transition-state theory on r²SCAN+rVV10 gives tricarbonyl(trimethylenemethane)ruthenium adsorbed on a full inhibitor layer of aniline (bound by aniline → C6H6N* + ½ H2; 3.7 per nm²) on clean Cu(110) (in-plane cell area 1.08 nm², pressure of the gas 10 Pa) (remark: not checked against measurements; with estimated vibrations) a log10(equilibrium coverage) of the molecularly adsorbed species at 250 °C, as a fraction of sites and with reactions neglected of -8.2. transition-state theory on ωB97M-V//r²SCAN+rVV10 predicts that the reaction O-H* + Ru(EtCp)(NC4H4) → O-Ru(EtCp)* + pyrrole (Ru(EtCp)(NC4H4) = (ethylcyclopentadienyl)(pyrrolyl)ruthenium) at a full inhibitor layer of (dimethylamino)trimethylsilane (bound by SiMe3(NMe2) + H* → SiC3H9* + C2H7N; 2.8 per nm²), less one molecule per cell, on OH-terminated amorphous SiO$_2$ (4.1 OH nm⁻²) (in-plane cell area 1.45 nm², pressure of the gas 10 Pa) (remark: not checked against measurements; from a constrained structure, not a true saddle; one patch of a glass that a learned potential made; the slab has a lower form; the top may be a constrained point on the way into the layer; with estimated vibrations) has a log10 of the net turnover frequency in s⁻¹ at 150 °C, neglecting competing reactions of -8.5, a log10 of the net turnover frequency in s⁻¹ at 250 °C, neglecting competing reactions of -6.6 and a log10 of the net turnover frequency in s⁻¹ at 350 °C, neglecting competing reactions of -5.7. transition-state theory on optB88-vdW//r²SCAN+rVV10 gives the reaction MoO2Cl2 → MoO2Cl* + Cl* at a full inhibitor layer of butanethiol (bound by BuSH → C4H9S* + ½ H2; 6.1 per nm²), less one molecule per cell, on clean W(110) (in-plane cell area 1.48 nm², pressure of the gas 10 Pa) (remark: not checked against measurements; from a constrained structure, not a true saddle; the adsorbed precursor is ionized, so this holds only at about one per cell; the inhibitors move aside, over an unknown barrier; the reference layer relaxed to a lower form; the top may be a constrained point on the way into the layer; with estimated vibrations) a log10 of the net turnover frequency in s⁻¹ at 250 °C, neglecting competing reactions of 4.2, a log10 of the net turnover frequency in s⁻¹ at 400 °C, neglecting competing reactions of 4.1 and a log10 of the net turnover frequency in s⁻¹ at 550 °C, neglecting competing reactions of 4.0. r²SCAN+rVV10 gives iodoethane adsorbed on pristine (100) surface of TiN (slab cell with a surface area of 1.16 nm²) a d(I_ads–Ti_surf), shortest of 3.06 Å and a net Bader charge on the adsorbed molecule of -0.03 e. rev-vdW-DF2//r²SCAN+rVV10 gives the reaction F* + HfCl4 → Cl* + HfFCl3 at a full inhibitor layer of (dimethylamino)trimethylsilane (bound by SiMe3(NMe2) → SiMe3(NMe2)*; 0.9 per nm²) on amorphous Al$_2$O$_3$ slab terminated by 7.2 F per nm² (slab cell with a surface area of 1.11 nm²) (remark: not checked against measurements; one patch of a glass that a learned potential made; the slab has a lower form) an energy change of reaction from isolated reactants to adsorbed products of -1.11 eV and a reaction energy to the fully separated products, referenced to the separated reactants of 0.01 eV. transition-state theory on rev-vdW-DF2//r²SCAN+rVV10 gives bis(ethylcyclopentadienyl)ruthenium adsorbed on a full inhibitor layer of butanethiol (bound by BuSH → C4H9S* + ½ H2; 5.0 per nm²), less one molecule per cell, on Mo(110), with half a layer of O in threefold hollows (2×1) (1.82 nm² cell, gas at 10 Pa) (remark: not checked against measurements; a better pose may have been missed; the reference layer relaxed to a lower form; with estimated vibrations) a log10(equilibrium coverage) of the molecularly adsorbed species at 250 °C, as a fraction of sites and with reactions neglected of -9.7. transition-state theory on r²SCAN+rVV10 gives the reaction HfCp(NMe2)3 → Hf(C5H5)(NMe2)2* + NMe2* (HfCp(NMe2)3 = (cyclopentadienyl)tris(dimethylamido)hafnium) at a full inhibitor layer of 1-octanethiol (bound by OctSH → C8H17S* + ½ H2; 5.7 per nm²), less one molecule per cell, on clean Ru(0001) (in-plane cell area 1.57 nm², pressure of the gas 10 Pa) (remark: not checked against measurements; from a constrained structure, not a true saddle; the inhibitors move aside, over an unknown barrier; the reference layer relaxed to a lower form; with estimated vibrations) a log10 of the forward prefactor in s⁻¹ at 250 °C, with the adsorbed state as the initial state of 8.4 and a log10 of the surface reaction rate constant relative to the adsorbed state, k in s⁻¹, T = 250 °C of -45.8. transition-state theory on optB88-vdW//r²SCAN+rVV10 predicts that tricarbonyl(trimethylenemethane)ruthenium adsorbed on a full inhibitor layer of (dimethylamino)trimethylsilane (bound by SiMe3(NMe2) → SiC3H9* + C2H6N*; 0.8 per nm²) on clean a-HfO$_2$ surface (slab cell with a surface area of 1.19 nm²) (remark: not checked against measurements; one patch of a glass that a learned potential made; with estimated vibrations) has an E$_a$(molecular desorption, 250 °C) in the Arrhenius rate law of 1.14 eV, a log10(k$_{des}$/s⁻¹) for molecular desorption at 150 °C of 4.2, a log10(k$_{des}$/s⁻¹) for molecular desorption at 250 °C of 6.8 and a log10(k$_{des}$/s⁻¹) for molecular desorption at 350 °C of 8.6.